Bi₄O₄TeSe in Cmmm by DFT-r2SCAN => ΔH_f -1.02 eV per atom